At the r²SCAN shifted to the HSE06 gap level, F6 H1 Hg1 Rb1 (P-1) shows a zero-frequency electronic refractive index of 1.69, an optical permittivity ε_opt of 2.85, a refractive index n (λ = 589 nm) of 1.77, a birefringence in the long-wavelength limit of 0.414, a birefringence value (Δn) at λ = 589 nm of 0.526 and a direct absorption onset at α = 1 μm⁻¹ of 2.90 eV.